First-principles data

orthorhombic RuHf$_2$NbO$_8$ [Cmm2], La substitutional on Hf (site 2 of 2), 1-in-4 replacement by DFT-PBE (remark: doubtful: the average over energy may be far from the value at the Fermi level itself, and can even change the other way) => electronic DOS in a window of about ±0.4 eV centered on the Fermi energy 0.311 states/eV per atom, spin polarization near the Fermi level -84.68 %